Simulation summary

We ran PET-OMAD-S (machine-learned potential) on Cu2NaPS3Se (space group Cm, monoclinic) and found that its B0 is 58 GPa. When A15 Nb3Pt is calculated with GGA-PBEsol, the B0 is 225 GPa. When Al6IrLa (space group P4/mmm, tetragonal) is calculated with PET-MAD-S 1.6 (machine-learned potential), the B0 is 94 GPa. We ran GGA-PBEsol on CHf2N2Ti (space group Imm2, orthorhombic) and found that its B0 is 269 GPa. When HNb2 (space group C2/m, monoclinic) is calculated with GGA-PBEsol, the B0 is 196 GPa. When AlAuZr (space group P-6m2, hexagonal) is calculated with HSE, the B0 is 136 GPa. We ran LDA on Nb3Pd (space group Pm-3n) and found that its B0 is 216 GPa. When ClI2Li3 (space group Imm2, orthorhombic) is calculated with PET-OMat-S+D3(BJ) (machine-learned potential), the B0 is 20 GPa. When CdMg2O8Sn2Zn (space group Imm2, orthorhombic) is calculated with PBE0, the B0 is 147 GPa. When LaScO2S (space group P4mm) is calculated with GGA-PBEsol, the B0 is 99 GPa. We ran Stillinger-Weber (force field) on Cd2Hg3Se8Zn3 (space group P3m1, trigonal) and found that its B0 is 58 GPa. When Zr5NbC2N4 (space group P-6m2) is calculated with GGA-PBEsol, the B0 is 260 GPa. We ran SG4 on Y3PtAl3Si2 (space group P-62m) and found that its B0 is 108 GPa. When Cr3S6V (space group R-3, rhombohedral) is calculated with MACE-MPA-0 (machine-learned potential) (remark: not the ground state), the B0 is 64 GPa. We ran PET-OMat-S+D3(BJ) (machine-learned potential) on Ba4CaS5 (space group I4/mmm, tetragonal) and found that its B0 is 46 GPa. We ran GGA-PBEsol on Ag2Se (space group Cmcm, orthorhombic) and found that its B0 is 29 GPa.